Computed values

MACE-MPA-0 (machine-learned potential) run on ScNi2Ga (space group Cmcm) (remark: without LO-TO splitting) finished: top zone-centre optical mode = 256 1/cm
PET-OMat-S (machine-learned potential) run on Mg4Co (space group Ibam) (remark: without LO-TO splitting) finished: top zone-centre optical mode = 269 1/cm
PET-OMat-S (machine-learned potential) run on HfSiC2 (space group P3m1) (remark: without LO-TO splitting) finished: top zone-centre optical mode = 833 1/cm
LDA run on NbCu2Co (space group P4/mmm) (remark: without LO-TO splitting) finished: top zone-centre optical mode = 260 1/cm
MACE-MPA-0 (machine-learned potential) run on La3Pt2N3P2 (space group I4/mmm) (remark: without LO-TO splitting) finished: top zone-centre optical mode = 758 1/cm
PET-MAD-S 1.6 (machine-learned potential) run on GaSc3N3As (space group P3m1) (remark: without LO-TO splitting) finished: top zone-centre optical mode = 632 1/cm
MACE-MPA-0 (machine-learned potential) run on BaCa3Se4 (space group Cmmm) (remark: without LO-TO splitting) finished: top zone-centre optical mode = 217 1/cm
r2SCAN+D3(BJ) run on C10H8Cl2F2N2Pt (space group P-1), at 1 GPa (remark: without LO-TO splitting) finished: top zone-centre optical mode = 3245 1/cm